Simulation summary

HfPr<sub>2</sub>As<sub>2</sub>F<sub>4</sub> (#164) / HSE06 hybrid DFT (remark: 4f levels left out) / computed smallest direct band-gap energy E<sub>g</sub>,dir: 1.34 eV
BeSi<sub>2</sub>CN<sub>2</sub> (#119) / HSE06 hybrid DFT / magnetic moment: 0.0 Bohr magnetons per atom
AlZn<sub>3</sub>Se<sub>4</sub> (#215) / r2SCAN, from the optical spectrum / intraband plasma energy ħω_p: 3.55 eV
In2GaO4 (Fd-3m) / r2SCAN+rVV10 / incompressibility: 163 GPa
sillimanite (Al<sub>2</sub>SiO<sub>5</sub>), temperature: 600 / r2SCAN meta-GGA / phonon thermal conductivity κ<sub>ph</sub> in the direction where it is highest, from the Boltzmann equation with r2SCAN at 600 K: 13.27 W/(m K) / average LTC at 600 K excluding isotope scattering, from r2SCAN Boltzmann transport calculations: 8.65 W/(m K) / proportion of heat-carrying phonon scattering due to four-phonon interactions in an r2SCAN BTE calculation at 600 K: 15.0 % / phonon mean free path at which the normalized cumulative κ<sub>L</sub> reaches 0.5 (BTE with r2SCAN, T = 600 K): 16.3 nm / BTE-calculated LTC along the a axis at 600 K using r2SCAN: 6.11 W/(m K) / b-axis lattice thermal conductivity at 600 K from the Boltzmann transport equation with r2SCAN: 6.30 W/(m K)
lead(II) zirconate (PbZrO<sub>3</sub>) (#161) / r2SCAN with the gap of HSE06, with independent particles / k<sub>film</sub>(193 nm): 1.72 / optical constant n of the film at a wavelength of 193 nm: 3.08
Sn<sub>2</sub>HfBa<sub>3</sub>S<sub>9</sub> (#194) / r2SCAN meta-GGA / volume: 26 Å3/atom
BeZnSe<sub>2</sub> (#115) / r2SCAN meta-GGA / elastic shear modulus: 40 GPa / Young modulus: 102 GPa